Calculations on tetragonal F₈Li₃Na₅ (I4/mmm) with DFT-PBEsol yield a density ρ of 2.729 g/cc, an avg. NN distance rNN of 2.185 Å, a cell parameter a of 6.285 Å, a cell parameter along the c axis of 8.864 Å, an average bond length from Li to its 6 closest atoms of 2.193 Å and an average bond length from Na to its 6 closest atoms of 2.237 Å.
Calculations on a sheet of BN (P-6m2) (4 layers) with non-SCC DFTB+LJ (tight binding) yield an electron effective mass of 0.54 m_0.
With DFT-PBEsol, we obtain for a sheet of C₄Ge₃Sn an electron affinity (EA) of 2.76 eV.
With PET-OMat-S+D3(BJ) (machine-learned potential), we obtain for the (100) face of tetragonal AsGa₃Sb₂ (I4̄m2) (film thickness 4.2 Å) an E_surf of 0.60 J/m².
With r2SCAN+rVV10, we obtain for a sheet of HfTaTe4 (P2/m) (4 layers) a work function Φ of 4.61 eV.
With DFT (LDA), we obtain for Mg on the In site in wurtzite indium nitride (1/18 substitution) (remark: doubtful: it includes the strain energy of another functional's geometry) a substitution energy E_sub of 0.03 eV.
Calculations on monoclinic LaNaO₆TiZr (P2/m) with HSEsol yield a calculated E_gap of 3.38 eV.
With PBE+D3(BJ), we obtain for a neutral Te-on-Pt antisite in PtNiTe2 (R3m) (28-atom cell, from the pure elements) a formation energy of 1.00 eV.